Computed values

Calculations on the (010) surface of LuO2 in C2/m (5.3 Å film) with hybrid DFT (HSE06) yield an ionization potential of 4.8 eV.

With hybrid DFT (HSE06), we obtain for a (010)-oriented surface of Cd2HgSeTe2 in Cm (thickness t = 9.0 Å) an ionization potential of 5.8 eV.